DFT results

Nb2Mn3Rh (space group P6_3/mmc), neutral point defect V_Mn, 36-atom cell / HSE12s / N(E) within ~0.4 eV of E_F 0.722 states/eV per atom
ScSb3Se4Te2 (space group Cm) / DFT (LDA) / effective mass of electrons 0.23 mₑ